Simulation summary

rearranged form of amorphous HfO2 with F, then modified (O replaced by 2 F: 3.3 per nm²), recoil ejection of HfF from the surface, kick along the outward normal to the group HfF as a whole, which has 6 Hf-F bonds to the surface and whose Hf lies 1.82 Å below the highest atom, 1.19 nm² cell at 0 K, one trajectory after a recoil of 15.9 eV, the departing fragment being the kicked atoms with any ligands that hung on them, less any that have broken away
functional: r²SCAN molecular dynamics
remark: may be off, as the trajectory didn't conserve energy well; a learned potential made the glass
magnetic moment within the departing fragment's atomic spheres at 141.75 fs: 0.00 μ_B
magnetic moment within the departing fragment's atomic spheres at 170.66 fs: 0.00 μ_B
magnetic moment within the departing fragment's atomic spheres at 194.66 fs: 0.00 μ_B
magnetic moment within the departing fragment's atomic spheres at 220.96 fs: 0.00 μ_B
magnetic moment within the departing fragment's atomic spheres at 250.65 fs: 0.00 μ_B